SrGa2As2 (P2/m), S on As's site, site 2n at 0.24 0.5 0.02, in the growth that favours it most by r²SCAN with HSE06 band edges (remark: further charges may be stable) → defect formation energy at mid-gap 1.73 eV
Mg2ZnP2 (P3m1), P interstitial (P_i), at the allowed chemical potentials that minimize its formation energy by r²SCAN with HSE06 band edges → defect formation energy at mid-gap 1.80 eV
changchengite (BiIrS), Se dopant on a S site (Se_S), at the allowed chemical potentials that minimize its formation energy by r²SCAN with HSE06 band edges → defect formation energy at mid-gap 0.08 eV
BaZn3V2O8(OH)2 (R-3m), K dopant on a Ba site (K_Ba), at the allowed chemical potentials that minimize its formation energy by r²SCAN with HSE06 band edges (remark: further charges may be stable; By its imaginary polar vibration the perfect crystal would distort at 0 K, and these numbers are for the undistorted form) → defect formation energy at mid-gap -0.21 eV
Sc2CF2 (P-3m1), interstitial H, in the growth that favours it most by r²SCAN+rVV10 with HSE06 band edges (remark: further charges may be stable) → defect formation energy at mid-gap 0.94 eV
rutile SnO2 (P42/mnm), Ga on Sn's site, in the growth that favours it most by r²SCAN with HSE06 band edges (remark: further charges may be stable) → defect formation energy at mid-gap 1.63 eV
Cu2GaAlSe4 (I-42m), Si on Ga's site, in the growth that favours it most by r²SCAN with HSE06 band edges → defect formation energy at mid-gap 0.73 eV
YAG (Y3Al5O12) (Ia-3d), Zr on Al's site, site 16a at 0 0 0, in the growth that favours it most by r²SCAN with HSE06 band edges (remark: further charges may be stable) → defect formation energy at mid-gap -0.81 eV